crystal  case  theory  remark  net Co gain per ALD cycle at a substrate temperature of 400 °C [atoms/nm²]  net Si gain per ALD cycle at a substrate temperature of 400 °C [atoms/nm²]
CoCl2(TMEDA)/Si2H6 thermal ALD process for CoSi on CoSi(100) with mixed Co/Si termination  doses: 10 Pa for 2 s then 100 Pa for 10 s, with 5 s purges, tmeda: tetramethylethylenediamine  a mean-field microkinetic model on optB88-vdW//rev-vdW-DF2 (worse than guessing on published processes)  this model missed its lab check; growth from the precursor alone may be false; the precursor already loosens a ligand as it lands; the model has no sink for the precursor's carbon, so any that stays limits growth; some by-products' volatility is assumed; unlimited, CVD-like growth from an endless supply of gas, off the film's composition, with solid C favoured; the amount may depend on the film's assumed reach  41  81